Relaxed structures from a DFT study of these cases:
- a 2-atom Bi cluster on bare wurtzite ZnO(10-10)
- a single Bi adatom on bare wurtzite ZnO(10-10)
- a 3-atom Bi cluster on bare wurtzite ZnO(10-10)
- a 4-atom Bi cluster on bare wurtzite ZnO(10-10)

They can include metastable forms and reference structures, such as a clean host or a free molecule. Learned potentials proposed many of the starting structures, and made any amorphous part.

A slab (Bi4O64Zn64), relaxed in PBEsol with the first 64 atoms held:
132
Lattice="12.9027 0 0 0 10.3924 0 0 0 27.8" pbc="T T F"
O 1.607 1.972 2
O 4.833 1.972 2
O 8.059 1.972 2
O 11.284 1.972 2
O 1.607 7.168 2
O 4.833 7.168 2
O 8.059 7.168 2
O 11.284 7.168 2
Zn 1.607 0.163 2.344
Zn 4.833 0.163 2.344
Zn 8.059 0.163 2.344
Zn 11.284 0.163 2.344
Zn 1.607 5.359 2.344
Zn 4.833 5.359 2.344
Zn 8.059 5.359 2.344
Zn 11.284 5.359 2.344
Zn 3.22 2.578 2.815
Zn 6.446 2.578 2.815
Zn 9.671 2.578 2.815
Zn 12.897 2.578 2.815
Zn 3.22 7.774 2.815
Zn 6.446 7.774 2.815
Zn 9.671 7.774 2.815
Zn 12.897 7.774 2.815
O 3.22 4.541 2.964
O 6.446 4.541 2.964
O 9.671 4.541 2.964
O 12.897 4.541 2.964
O 3.22 9.737 2.964
O 6.446 9.737 2.964
O 9.671 9.737 2.964
O 12.897 9.737 2.964
O 3.22 1.941 4.765
O 6.446 1.941 4.765
O 9.671 1.941 4.765
O 12.897 1.941 4.765
O 3.22 7.137 4.765
O 6.446 7.137 4.765
O 9.671 7.137 4.765
O 12.897 7.137 4.765
Zn 3.22 5.179 4.878
Zn 6.446 5.179 4.878
Zn 9.671 5.179 4.878
Zn 12.897 5.179 4.878
Zn 3.22 10.376 4.878
Zn 6.446 10.376 4.878
Zn 9.671 10.376 4.878
Zn 12.897 10.376 4.878
Zn 1.607 2.556 5.675
Zn 4.833 2.556 5.675
Zn 8.059 2.556 5.675
Zn 11.284 2.556 5.675
Zn 1.607 7.752 5.675
Zn 4.833 7.752 5.675
Zn 8.059 7.752 5.675
Zn 11.284 7.752 5.675
O 1.607 4.53 5.758
O 4.833 4.53 5.758
O 8.059 4.53 5.758
O 11.284 4.53 5.758
O 1.607 9.726 5.758
O 4.833 9.726 5.758
O 8.059 9.726 5.758
O 11.284 9.726 5.758
O 1.588 7.128 7.542
O 4.852 7.128 7.542
O 1.593 1.932 7.552
O 4.846 1.932 7.552
O 8.039 1.939 7.588
O 11.304 1.939 7.588
Zn 1.595 5.156 7.637
Zn 4.845 5.156 7.637
Zn 8.059 5.162 7.646
Zn 11.284 5.162 7.646
O 8.044 7.146 7.587
O 11.299 7.146 7.587
Zn 1.598 10.364 7.621
Zn 4.842 10.365 7.621
Zn 8.066 10.355 7.645
Zn 11.277 10.355 7.645
Zn 3.22 2.582 8.448
Zn 3.22 7.745 8.422
Zn 0.029 2.59 8.509
Zn 6.411 2.59 8.509
Zn 9.671 2.576 8.456
O 3.22 4.532 8.499
Zn 0.029 7.75 8.514
Zn 6.411 7.75 8.515
Zn 9.671 7.782 8.455
O 3.22 9.715 8.512
O 6.452 4.549 8.567
O 9.671 4.54 8.562
O 12.89 4.549 8.567
O -0.001 9.727 8.565
O 6.441 9.727 8.565
O 9.671 9.748 8.601
O 3.22 7.102 10.243
O 3.22 1.892 10.272
O 0.052 1.944 10.433
O 6.388 1.944 10.433
O 9.671 1.931 10.394
Zn 3.22 5.115 10.429
O 0.056 7.147 10.437
O 6.384 7.147 10.438
O 9.671 7.154 10.39
Zn 3.22 10.357 10.354
Zn 6.491 10.381 10.431
Zn 12.851 10.381 10.431
Zn 0.02 5.146 10.521
Zn 6.42 5.146 10.521
Zn 9.671 5.175 10.51
Zn 9.671 10.357 10.57
Zn 8.034 2.771 10.956
Zn 11.309 2.771 10.956
Zn 8.029 7.94 10.979
Zn 11.314 7.94 10.979
Zn 1.697 2.643 11.315
Zn 4.743 2.643 11.315
O 1.629 4.532 11.313
O 4.811 4.533 11.313
O 8.057 4.578 11.334
O 11.286 4.578 11.334
O 1.608 9.704 11.323
O 4.832 9.704 11.323
Zn 1.708 7.637 11.355
Zn 4.732 7.637 11.355
O 8.03 9.755 11.391
O 11.313 9.755 11.39
Bi 1.613 10.003 13.486
Bi 4.827 10.002 13.486
Bi 3.22 2.168 13.691
Bi 3.22 7.359 13.716

A slab (Bi4O64Zn64), relaxed in rev-vdW-DF2 with the first 64 atoms held:
132
Lattice="12.9027 0 0 0 10.3924 0 0 0 27.8" pbc="T T F"
O 1.607 1.972 2
O 4.833 1.972 2
O 8.059 1.972 2
O 11.284 1.972 2
O 1.607 7.168 2
O 4.833 7.168 2
O 8.059 7.168 2
O 11.284 7.168 2
Zn 1.607 0.163 2.344
Zn 4.833 0.163 2.344
Zn 8.059 0.163 2.344
Zn 11.284 0.163 2.344
Zn 1.607 5.359 2.344
Zn 4.833 5.359 2.344
Zn 8.059 5.359 2.344
Zn 11.284 5.359 2.344
Zn 3.22 2.578 2.815
Zn 6.446 2.578 2.815
Zn 9.671 2.578 2.815
Zn 12.897 2.578 2.815
Zn 3.22 7.774 2.815
Zn 6.446 7.774 2.815
Zn 9.671 7.774 2.815
Zn 12.897 7.774 2.815
O 3.22 4.541 2.964
O 6.446 4.541 2.964
O 9.671 4.541 2.964
O 12.897 4.541 2.964
O 3.22 9.737 2.964
O 6.446 9.737 2.964
O 9.671 9.737 2.964
O 12.897 9.737 2.964
O 3.22 1.941 4.765
O 6.446 1.941 4.765
O 9.671 1.941 4.765
O 12.897 1.941 4.765
O 3.22 7.137 4.765
O 6.446 7.137 4.765
O 9.671 7.137 4.765
O 12.897 7.137 4.765
Zn 3.22 5.179 4.878
Zn 6.446 5.179 4.878
Zn 9.671 5.179 4.878
Zn 12.897 5.179 4.878
Zn 3.22 10.376 4.878
Zn 6.446 10.376 4.878
Zn 9.671 10.376 4.878
Zn 12.897 10.376 4.878
Zn 1.607 2.556 5.675
Zn 4.833 2.556 5.675
Zn 8.059 2.556 5.675
Zn 11.284 2.556 5.675
Zn 1.607 7.752 5.675
Zn 4.833 7.752 5.675
Zn 8.059 7.752 5.675
Zn 11.284 7.752 5.675
O 1.607 4.53 5.758
O 4.833 4.53 5.758
O 8.059 4.53 5.758
O 11.284 4.53 5.758
O 1.607 9.726 5.758
O 4.833 9.726 5.758
O 8.059 9.726 5.758
O 11.284 9.726 5.758
O 1.593 1.934 7.575
O 4.846 1.934 7.575
O 8.04 1.94 7.611
O 11.303 1.94 7.611
O 1.588 7.129 7.563
O 4.852 7.129 7.563
O 8.046 7.148 7.609
O 11.297 7.148 7.609
Zn 1.596 10.355 7.643
Zn 4.844 10.355 7.643
Zn 1.593 5.147 7.658
Zn 4.847 5.147 7.658
Zn 8.06 5.153 7.669
Zn 11.282 5.153 7.669
Zn 8.068 10.346 7.67
Zn 11.275 10.346 7.67
Zn 3.22 2.565 8.509
Zn 9.671 2.564 8.516
O 3.22 4.529 8.549
Zn 3.22 7.733 8.477
Zn 9.671 7.772 8.515
Zn 0.028 2.576 8.566
Zn 6.412 2.576 8.566
O 6.454 4.55 8.625
O 9.671 4.542 8.626
O 12.889 4.55 8.625
Zn 0.028 7.738 8.568
Zn 6.412 7.738 8.568
O 0 9.728 8.624
O 3.22 9.717 8.567
O 6.44 9.729 8.625
O 9.671 9.751 8.668
O 3.22 7.111 10.317
O 3.22 1.893 10.356
Zn 3.22 10.346 10.425
O 0.055 1.941 10.51
O 6.385 1.941 10.51
O 9.671 1.931 10.473
Zn 3.22 5.109 10.486
O 0.055 7.151 10.508
O 6.385 7.151 10.508
O 9.671 7.156 10.468
Zn 6.485 10.366 10.508
Zn 12.857 10.366 10.508
Zn 0.018 5.138 10.594
Zn 6.422 5.138 10.594
Zn 9.671 5.165 10.59
Zn 9.671 10.347 10.657
Zn 8.031 2.751 11.105
Zn 11.312 2.751 11.105
Zn 8.028 7.921 11.125
Zn 11.315 7.921 11.125
Zn 1.697 2.64 11.432
Zn 4.743 2.64 11.432
O 1.633 4.544 11.42
O 4.807 4.544 11.42
O 1.617 9.701 11.446
O 4.823 9.701 11.446
O 8.056 4.577 11.455
O 11.287 4.577 11.455
Zn 1.708 7.614 11.465
Zn 4.731 7.614 11.465
O 8.022 9.756 11.514
O 11.321 9.756 11.514
Bi 1.597 10.001 13.617
Bi 4.842 10.001 13.617
Bi 3.22 2.198 13.837
Bi 3.22 7.31 13.842

A slab (Bi4O64Zn64), relaxed in PBEsol with the first 64 atoms held:
132
Lattice="12.9027 0 0 0 10.3924 0 0 0 27.8" pbc="T T F"
O 1.607 1.972 2
O 4.833 1.972 2
O 8.059 1.972 2
O 11.284 1.972 2
O 1.607 7.168 2
O 4.833 7.168 2
O 8.059 7.168 2
O 11.284 7.168 2
Zn 1.607 0.163 2.344
Zn 4.833 0.163 2.344
Zn 8.059 0.163 2.344
Zn 11.284 0.163 2.344
Zn 1.607 5.359 2.344
Zn 4.833 5.359 2.344
Zn 8.059 5.359 2.344
Zn 11.284 5.359 2.344
Zn 3.22 2.578 2.815
Zn 6.446 2.578 2.815
Zn 9.671 2.578 2.815
Zn 12.897 2.578 2.815
Zn 3.22 7.774 2.815
Zn 6.446 7.774 2.815
Zn 9.671 7.774 2.815
Zn 12.897 7.774 2.815
O 3.22 4.541 2.964
O 6.446 4.541 2.964
O 9.671 4.541 2.964
O 12.897 4.541 2.964
O 3.22 9.737 2.964
O 6.446 9.737 2.964
O 9.671 9.737 2.964
O 12.897 9.737 2.964
O 3.22 1.941 4.765
O 6.446 1.941 4.765
O 9.671 1.941 4.765
O 12.897 1.941 4.765
O 3.22 7.137 4.765
O 6.446 7.137 4.765
O 9.671 7.137 4.765
O 12.897 7.137 4.765
Zn 3.22 5.179 4.878
Zn 6.446 5.179 4.878
Zn 9.671 5.179 4.878
Zn 12.897 5.179 4.878
Zn 3.22 10.376 4.878
Zn 6.446 10.376 4.878
Zn 9.671 10.376 4.878
Zn 12.897 10.376 4.878
Zn 1.607 2.556 5.675
Zn 4.833 2.556 5.675
Zn 8.059 2.556 5.675
Zn 11.284 2.556 5.675
Zn 1.607 7.752 5.675
Zn 4.833 7.752 5.675
Zn 8.059 7.752 5.675
Zn 11.284 7.752 5.675
O 1.607 4.53 5.758
O 4.833 4.53 5.758
O 8.059 4.53 5.758
O 11.284 4.53 5.758
O 1.607 9.726 5.758
O 4.833 9.726 5.758
O 8.059 9.726 5.758
O 11.284 9.726 5.758
O 1.614 1.934 7.56
O 4.839 1.93 7.56
O 8.053 1.93 7.56
O 11.277 1.934 7.56
Zn 1.603 5.167 7.638
Zn 4.835 5.167 7.644
Zn 8.057 5.167 7.644
Zn 11.289 5.167 7.638
O 1.597 7.131 7.562
O 4.813 7.14 7.581
O 8.079 7.14 7.581
O 11.294 7.131 7.563
Zn 1.619 10.345 7.637
Zn 4.836 10.341 7.647
Zn 8.056 10.341 7.647
Zn 11.273 10.345 7.637
Zn 3.228 2.575 8.441
Zn 6.446 2.584 8.448
Zn 9.663 2.575 8.441
Zn 12.897 2.568 8.43
Zn 6.446 7.773 8.449
Zn 3.18 7.775 8.499
Zn 9.711 7.775 8.5
Zn 12.897 7.776 8.512
O 12.897 9.741 8.516
O 3.216 4.539 8.561
O 6.446 4.546 8.573
O 9.675 4.539 8.561
O 12.897 4.529 8.567
O 3.224 9.737 8.558
O 6.446 9.734 8.569
O 9.667 9.737 8.559
O 12.897 1.9 10.343
O 3.235 1.92 10.356
O 6.446 1.942 10.369
O 9.657 1.92 10.356
O 6.446 7.137 10.377
O 3.172 7.154 10.413
O 9.719 7.154 10.414
O 12.897 7.162 10.372
Zn 12.897 10.291 10.442
Zn 3.227 5.193 10.478
Zn 6.446 5.176 10.533
Zn 9.664 5.193 10.478
Zn 12.898 5.215 10.467
Zn 3.208 10.329 10.509
Zn 9.684 10.329 10.509
Zn 6.446 10.364 10.522
Zn 1.606 2.717 10.925
Zn 11.286 2.718 10.924
Zn 4.831 2.775 10.959
Zn 8.06 2.775 10.959
Zn 4.815 7.96 10.964
Zn 8.075 7.961 10.964
O 1.607 4.53 11.336
O 11.284 4.531 11.336
O 1.596 9.756 11.325
O 4.832 9.766 11.345
O 8.059 9.767 11.346
O 11.296 9.755 11.325
O 4.818 4.578 11.353
O 8.073 4.578 11.353
Zn 1.579 7.849 11.368
Zn 11.311 7.847 11.367
Bi 1.475 5.971 13.616
Bi 11.414 5.962 13.617
Bi 12.882 8.706 13.722
Bi 12.894 7.002 16.088

A slab (Bi4O64Zn64), relaxed in rev-vdW-DF2 with the first 64 atoms held:
132
Lattice="12.9027 0 0 0 10.3924 0 0 0 27.8" pbc="T T F"
O 1.607 1.972 2
O 4.833 1.972 2
O 8.059 1.972 2
O 11.284 1.972 2
O 1.607 7.168 2
O 4.833 7.168 2
O 8.059 7.168 2
O 11.284 7.168 2
Zn 1.607 0.163 2.344
Zn 4.833 0.163 2.344
Zn 8.059 0.163 2.344
Zn 11.284 0.163 2.344
Zn 1.607 5.359 2.344
Zn 4.833 5.359 2.344
Zn 8.059 5.359 2.344
Zn 11.284 5.359 2.344
Zn 3.22 2.578 2.815
Zn 6.446 2.578 2.815
Zn 9.671 2.578 2.815
Zn 12.897 2.578 2.815
Zn 3.22 7.774 2.815
Zn 6.446 7.774 2.815
Zn 9.671 7.774 2.815
Zn 12.897 7.774 2.815
O 3.22 4.541 2.964
O 6.446 4.541 2.964
O 9.671 4.541 2.964
O 12.897 4.541 2.964
O 3.22 9.737 2.964
O 6.446 9.737 2.964
O 9.671 9.737 2.964
O 12.897 9.737 2.964
O 3.22 1.941 4.765
O 6.446 1.941 4.765
O 9.671 1.941 4.765
O 12.897 1.941 4.765
O 3.22 7.137 4.765
O 6.446 7.137 4.765
O 9.671 7.137 4.765
O 12.897 7.137 4.765
Zn 3.22 5.179 4.878
Zn 6.446 5.179 4.878
Zn 9.671 5.179 4.878
Zn 12.897 5.179 4.878
Zn 3.22 10.376 4.878
Zn 6.446 10.376 4.878
Zn 9.671 10.376 4.878
Zn 12.897 10.376 4.878
Zn 1.607 2.556 5.675
Zn 4.833 2.556 5.675
Zn 8.059 2.556 5.675
Zn 11.284 2.556 5.675
Zn 1.607 7.752 5.675
Zn 4.833 7.752 5.675
Zn 8.059 7.752 5.675
Zn 11.284 7.752 5.675
O 1.607 4.53 5.758
O 4.833 4.53 5.758
O 8.059 4.53 5.758
O 11.284 4.53 5.758
O 1.607 9.726 5.758
O 4.833 9.726 5.758
O 8.059 9.726 5.758
O 11.284 9.726 5.758
O 1.615 1.935 7.58
O 4.84 1.933 7.582
O 8.051 1.933 7.582
O 11.276 1.935 7.58
O 1.597 7.134 7.586
O 4.816 7.141 7.602
O 8.076 7.141 7.602
O 11.294 7.134 7.586
Zn 1.605 5.158 7.661
Zn 4.837 5.158 7.669
Zn 8.055 5.158 7.669
Zn 11.286 5.158 7.661
Zn 1.619 10.336 7.66
Zn 4.838 10.333 7.671
Zn 8.053 10.334 7.671
Zn 11.272 10.336 7.66
Zn 3.229 2.563 8.498
Zn 6.446 2.572 8.509
Zn 9.663 2.563 8.498
Zn 12.897 2.556 8.485
Zn 6.446 7.763 8.51
O 3.217 4.54 8.618
O 6.446 4.547 8.637
O 9.674 4.54 8.619
O 12.897 4.531 8.62
Zn 3.184 7.762 8.553
Zn 9.707 7.763 8.554
Zn 12.897 7.76 8.571
O 3.225 9.738 8.616
O 6.446 9.737 8.632
O 9.666 9.738 8.617
O 12.897 9.738 8.572
O 3.238 1.922 10.429
O 6.446 1.942 10.448
O 9.653 1.922 10.429
O 12.896 1.901 10.411
Zn 12.897 5.198 10.536
O 3.173 7.15 10.483
O 6.446 7.136 10.453
O 9.719 7.15 10.484
O 12.897 7.16 10.456
Zn 12.896 10.283 10.512
Zn 3.223 5.177 10.553
Zn 6.446 5.165 10.615
Zn 9.669 5.177 10.554
Zn 3.212 10.321 10.583
Zn 9.679 10.321 10.584
Zn 6.445 10.352 10.605
Zn 1.605 2.688 11.072
Zn 11.286 2.69 11.073
Zn 4.831 2.755 11.111
Zn 8.06 2.754 11.111
Zn 4.814 7.936 11.113
Zn 8.078 7.936 11.113
O 1.603 4.522 11.449
O 1.594 9.764 11.435
O 11.296 9.764 11.435
O 11.288 4.524 11.451
O 4.815 4.578 11.475
O 8.076 4.577 11.475
Zn 1.584 7.845 11.473
Zn 11.309 7.846 11.473
O 4.831 9.761 11.468
O 8.06 9.761 11.468
Bi 1.491 5.966 13.767
Bi 11.406 5.97 13.77
Bi -0.001 8.727 13.919
Bi 0 6.978 16.28
